Simulation summary

At the GGA-PBEsol level, the tetragonal intermetallic Pd$_5$Cu$_4$(101) surface [I4/mmm, no. 139] (13.4-Å-thick slab) shows an electron work function of 5.0 eV.